DFT results

r2SCAN+rVV10 run on amorphous SiO2 with 4.1 OH per nm², reaction [C7H17NO2Si]H* + MoO2Cl2 → [C7H17NO2Si]MoO2Cl* + HCl at a full inhibitor layer of (3-aminopropyl)triethoxysilane (bound by APTES + H* → SiC7H18NO2* + C2H6O; 1.4 per nm²), less one molecule per cell,, 1.45 nm² cell (remark: not checked against measurements; one patch of a glass that a learned potential made; the slab has a lower form) finished: saddle-point energy relative to the isolated reactants = 0.09 eV, activation energy from the adsorbed state = 1.32 eV, adsorbed-product state energy with respect to the isolated reactants = -0.01 eV, ΔE_rxn (separated reactants → separated products) = 0.28 eV